Calculated properties

Ni<sub>72</sub>Al<sub>18</sub>N<sub>10</sub> in amorphous form, melt-quench structure, FM start, frozen ions, spin-up and spin-down conductivities added | PBEsol + Kubo-Greenwood (remark: this method missed its lab check on glasses; spin mixing could raise it; a learned potential made the glass) | residual resistivity 125 μΩ cm